Simulation summary

* a-SiO₂ in the dried state (surface concentration of free OH: 1.4/nm²) with Si sites that are strained and exposed, reaction BCl3 → BCl2* + Cl*, surface cell area 1.45 nm², p = 10 Pa: transition-state theory on HSE06-D3(BJ)//r2SCAN+rVV10 (remark: r2SCAN+rVV10 missed its lab check on sticking probabilities; one patch of a glass that a learned potential made; the product can fall back, so it assumes a further step that takes 1 s; the slab has a lower form) lg(r_net / s⁻¹) per site, competing pathways excluded, T = 150 °C 2.9, lg(r_net / s⁻¹) per site, competing pathways excluded, T = 250 °C 2.4, lg(r_net / s⁻¹) per site, competing pathways excluded, T = 350 °C 2.1, lg(r_net / s⁻¹) per site, competing pathways excluded, T = 450 °C 1.0
* amorphous oxide with a metal composition of In:Ga:Zn = 1:3:2, O atom (neighbours Ga at 1.92 Å (which has 4 O), Ga at 1.97 Å (4 O), In at 2.18 Å (5 O); 2.51 Å from the defect) at an O vacancy (charge +2; the missing O was bonded to 1 In and 2 Ga; nearest metals Ga at 2.3 Å, In at 2.3 Å, Ga at 2.8 Å, Ga at 3.2 Å and Ga at 3.2 Å): HSE06 on r2SCAN geometries (remark: such values missed their lab check; a learned potential made the glass) ¹⁷O C_Q 6.34 MHz, η (EFG) 0.55